## gas-phase ion-pair formation e⁻ + GaCl(NMe2) → GaCl⁻ + NMe2⁺ + e⁻
CCSD(T)//ωB97X-D3(BJ) results
remark: not checked against measurements; a ground state's spin is unsure; the ion is taken intact, though it has a lower isomer
0 K thermochemical threshold energy: 9.66 eV

## gas-phase dissociative electron attachment e⁻ + GaHMeCl → GaHMe + Cl⁻
CCSD(T)//ωB97X-D3(BJ) results
remark: not checked against measurements
0 K thermochemical threshold energy: 1.13 eV

## H atom elimination from Ge2H6 upon gas-phase electron capture to leave the GeH2(GeH3)⁻ anion
B2GP-PLYP-D3(BJ)//ωB97X-D3(BJ) results
remark: not checked against measurements
0 K thermochemical threshold energy: 1.43 eV

## ion-pair production in the gas phase (e + Ni(CO)3(PF3) → CO⁺ + Ni(CO)2(PF3)⁻ + e)
PBE0-D3(BJ)//ωB97X-D3(BJ) results
remark: not checked against measurements
0 K thermochemical threshold energy: 13.84 eV

## reaction Rh(CO)(NO)(g) + e⁻ → Rh(CO)⁺(g) + NO(g) + 2e⁻
B2GP-PLYP-D3(BJ)//ωB97X-D3(BJ) results
remark: not checked against measurements
0 K thermochemical threshold energy: 10.76 eV

## gas-phase dissociative ionization e⁻ + Ru(Me-amd)(CO) → Ru(Me-amd)⁺ + CO + 2 e⁻, Me-amd: N,N'-dimethylacetamidinato
PBE0-D3(BJ)//ωB97X-D3(BJ) results
remark: not checked against measurements
0 K thermochemical threshold energy: 8.41 eV

## gas-phase ion-pair formation e⁻ + Mg(NEtMe)(OH) → Mg(NEtMe)⁺ (rearranged) + OH⁻ + e⁻
ωB97M-V//ωB97X-D3(BJ) results
remark: not checked against measurements
0 K thermochemical threshold energy: 9.57 eV

## the gas-phase ion-pair formation e⁻ + SnH2(SiH3) → SnH(SiH3)⁺ (rearranged) + H⁻ + e⁻
B2GP-PLYP-D3(BJ)//ωB97X-D3(BJ) results
remark: not checked against measurements
0 K thermochemical threshold energy: 8.84 eV

## gas-phase dissociative ionization e⁻ + WF5(OSiMe3) → WF5 + OSiMe3⁺ (rearranged) + 2 e⁻
PBE0-D3(BJ)//ωB97X-D3(BJ) results
remark: not checked against measurements
0 K thermochemical threshold energy: 10.67 eV

## ionizing collision of an electron with a free CFClBrI molecule producing CFClBr + I⁺ + 2e
ωB97M-V//ωB97X-D3(BJ) results
0 K thermochemical threshold energy: 12.14 eV

## ionizing collision of an electron with a free TaBr molecule yielding Ta + Br⁺ + 2e
PBE0-D3(BJ)//ωB97X-D3(BJ) results
remark: not checked against measurements; includes a large, rough spin-orbit shift; a ground state's spin is unsure; an atom's spin-orbit lowering may be too small
0 K thermochemical threshold energy: 15.39 eV

## electron-attachment-induced cleavage of vapor-phase OsS3 into neutral OsS2 and the atomic sulfur anion
ωB97M-V//ωB97X-D3(BJ) results
remark: not checked against measurements
0 K thermochemical threshold energy: 2.55 eV

## the gas-phase dissociative ionization e⁻ + BMe2(OSiH3) → BMe2 + SiH3O⁺ (rearranged) + 2 e⁻
r²SCAN-D4//ωB97X-D3(BJ) results
remark: not checked against measurements
0 K thermochemical threshold energy: 12.47 eV

## gas-phase ion-pair formation e⁻ + RhCp(C2H4)2 → Rh(C2H4)2⁺ + Cp⁻ + e⁻
r²SCAN-D4//ωB97X-D3(BJ) results
remark: not checked against measurements; a ground state's spin is unsure
0 K thermochemical threshold energy: 8.55 eV

## reaction ZrCl(NH2)(g) + e⁻ → ZrCl⁺(g) + NH2(g) + 2e⁻
CCSD(T)//ωB97X-D3(BJ) results
remark: not checked against measurements; a ground state's spin is unsure
0 K thermochemical threshold energy: 11.06 eV

## gas-phase dissociative electron attachment e⁻ + InH(NEt2) → In(NEt2) + H⁻
ωB97M-V//ωB97X-D3(BJ) results
remark: not checked against measurements
0 K thermochemical threshold energy: 0.30 eV

## the gas-phase dissociative electron attachment e⁻ + RuMe(CO)2 → Ru(CO)2⁻ + CH3
B2GP-PLYP-D3(BJ)//ωB97X-D3(BJ) results
remark: not checked against measurements
0 K thermochemical threshold energy: 0.59 eV

## gas-phase dissociative electron attachment e⁻ + SiMe3(nBu) → SiMe2(nBu) + CH3⁻
PBE0-D3(BJ)//ωB97X-D3(BJ) results
remark: not checked against measurements
0 K thermochemical threshold energy: 3.87 eV

## gas-phase dissociative ionization e⁻ + Ir(NMe2) → Ir + NMe2⁺ + 2 e⁻
B2GP-PLYP-D3(BJ)//ωB97X-D3(BJ) results
remark: not checked against measurements; a ground state's spin is unsure; the ion is taken intact, though it has a lower isomer
0 K thermochemical threshold energy: 11.75 eV

## gas-phase dissociative ionization e⁻ + iPrNH2 → CH3CH(CH2)NH2 + H⁺ + 2 e⁻, parent molecule: isopropylamine
r²SCAN-D4//ωB97X-D3(BJ) results
0 K thermochemical threshold energy: 17.71 eV

## the gas-phase dissociative electron attachment e⁻ + SnMe3(OH) → SnMe2(OH) + CH3⁻
B2GP-PLYP-D3(BJ)//ωB97X-D3(BJ) results
remark: not checked against measurements
0 K thermochemical threshold energy: 2.91 eV

## Lu⁺ production in the gas phase through e⁻ + LuF → Lu⁺ + F + 2e⁻
ωB97M-V//ωB97X-D3(BJ) results
remark: not checked against measurements
0 K thermochemical threshold energy: 12.61 eV

## electron-attachment-induced cleavage of vapor-phase GeBr4 into neutral GeBr3 and the atomic bromine anion
ωB97M-V//ωB97X-D3(BJ) results
remark: not checked against measurements
0 K thermochemical threshold energy: -0.26 eV

## dissociative attachment of a free electron to an isolated CoCl molecule producing Co and Cl⁻
r²SCAN-D4//ωB97X-D3(BJ) results
remark: not checked against measurements; the double hybrid and the other functionals disagree
0 K thermochemical threshold energy: 0.39 eV

## the gas-phase dissociative electron attachment e⁻ + CoCl2(OH2) → CoCl2⁻ + H2O
B2GP-PLYP-D3(BJ)//ωB97X-D3(BJ) results
remark: not checked against measurements; spin-contaminated
0 K thermochemical threshold energy: -1.99 eV

## electron-induced fragmentation of a free Cu(C2H4) molecule into a singly charged copper cation, neutral C2H4 and 2 outgoing electrons
PBE0-D3(BJ)//ωB97X-D3(BJ) results
remark: not checked against measurements
0 K thermochemical threshold energy: 8.23 eV

## production of NH2⁻ plus Mg(NH2) by dissociative attachment of a free electron to vapor-phase Mg(NH2)2
PBE0-D3(BJ)//ωB97X-D3(BJ) results
remark: not checked against measurements
0 K thermochemical threshold energy: 2.84 eV

## the gas-phase dissociative ionization e⁻ + RuO3F → RuO2F + O⁺ + 2 e⁻
PBE0-D3(BJ)//ωB97X-D3(BJ) results
remark: not checked against measurements
0 K thermochemical threshold energy: 17.03 eV

## gas-phase dissociative ionization e⁻ + InMe2(iPr) → InMe(iPr) + CH3⁺ + 2 e⁻
ωB97M-V//ωB97X-D3(BJ) results
remark: not checked against measurements
0 K thermochemical threshold energy: 12.44 eV

## the gas-phase dissociative electron attachment e⁻ + ScF2 → ScF⁻ + F
r²SCAN-D4//ωB97X-D3(BJ) results
remark: not checked against measurements
0 K thermochemical threshold energy: 5.81 eV

## gas-phase DEA process e⁻ + W(OH) → W + OH⁻
CCSD(T)//ωB97X-D3(BJ) results
remark: not checked against measurements; includes a large, rough spin-orbit shift; a ground state's spin is unsure
0 K thermochemical threshold energy: 2.70 eV

## ionizing collision of an electron with a free SiCl2(NCO) molecule producing SiCl(NCO) + Cl⁺ + 2e
ωB97M-V//ωB97X-D3(BJ) results
remark: not checked against measurements
0 K thermochemical threshold energy: 15.74 eV